{"compound": "GaAs", "system": "defect pair of Si on the Ga site and a Ga-site vacancy, charge 0, Cs symmetry, local vibrational mode: the highest of 3", "method": "DFT (r2SCAN)", "remark": "the ground state's spin is unsure", "change in harmonic wavenumber when the defect's silicon-28 atom is replaced by silicon-30 [cm^-1]": -10.4}
{"compound": "GaN", "system": "defect pair of Mn on the Ga site and Si on the Ga site, charge 0, Cs symmetry, local vibrational mode: the 8th highest of 8, in a phonon gap", "method": "DFT (r2SCAN)", "remark": "its lab check passed, but had no case like this", "change in harmonic wavenumber when the defect's silicon-28 atom is replaced by silicon-30 [cm^-1]": -5.2}